First-principles data

PtCuIn4 (I422)
functional: PBEsol
bulk modulus: 97 GPa

PbSi3CGe3 (Pmm2)
functional: PBEsol
bulk modulus: 81 GPa

KBiF4 (I41/amd)
functional: PBEsol
bulk modulus: 64 GPa

Pd7Hg (Fm-3m)
functional: PET-MAD-S 1.6 (machine-learned potential)
bulk modulus: 159 GPa

BaPdGe2 (R-3m)
functional: PET-OMat-S (machine-learned potential)
bulk modulus: 58 GPa

V3Mo2 (R-3m)
functional: PBEsol
bulk modulus: 230 GPa

CsRbAgSb (Ama2)
functional: PET-OMAD-S (machine-learned potential)
bulk modulus: 15 GPa

V2WSi6 (C222)
functional: PET-MAD-S 1.6 (machine-learned potential)
bulk modulus: 185 GPa